DFT results

r2SCAN ΔSCF on r2SCAN+rVV10 geometries predicts that a surface Hf atom (bonded to 6 O, and to Cl of the adsorbate; 1.3 Å below the adsorbate-free surface's top heavy atom; one of 4 alike) beside reacted SiCl4 (split into Cl3Si (on Hf and O) and Cl (on Hf)) on pristine monoclinic HfO₂(1̄11) (adsorption density 0.76 nm⁻²) (remark: its lab check passed, but had no case like this; other products may be lower; less sure for a transition metal in a compound) has a core-level Hf 4f7/2 binding-energy shift (relative to the substrate's own line) of 0.13 eV, an initial-state part of the Hf 4f7/2 shift (relative to the substrate's own line) of 0.10 eV and a final-state (screening) part of the Hf 4f7/2 shift (relative to the substrate's own line) of 0.03 eV.